Calculated properties

compound  system  functional  remark  Bader charge of C (ground state) [e]  Bader charge of C (with the core hole, counting its charge) [e]  adsorbate's gain of Bader electrons with the core hole (which overstates the charge transfer)
α-cristobalite SiO2(101) surface with 4.9 single silanol groups per nm²  C atom (in C12H31MoN4; bonded to N and 3 C; C-N 1.48 Å, C-C 1.52 to 1.53 Å) of the adsorbed product of the step O-H* + Mo(NtBu)2(NMe2)2 → O-Mo(NtBu)(NHtBu)(NMe2)2*, adsorbed at a surface density of 0.61 × 10¹⁴ per cm²  r2SCAN on r2SCAN+rVV10 geometries  the product may have lower forms  0.39  -0.71  0.08